DFT results

When wurtzite BeSe (space group P63mc) is calculated with GFN1-xTB (tight binding), the relative energy vs. the sphalerite-type polymorph is 9.87 meV atom⁻¹.
We ran RPA@r2SCAN on GaP (space group P-6m2) and found that its relative energy vs. the sphalerite-type polymorph is 664.2 meV atom⁻¹.
We ran r²SCAN on wurtzite MgSe (space group P63mc) and found that its relative energy vs. the sphalerite-type polymorph is -5.17 meV atom⁻¹.
We ran LDA on wurtzite BP (space group P63mc) and found that its relative energy vs. the sphalerite-type polymorph is 9.98 meV atom⁻¹.
When wurtzite MgTe is calculated with LDA, the relative energy vs. the sphalerite-type polymorph is -1.11 meV atom⁻¹.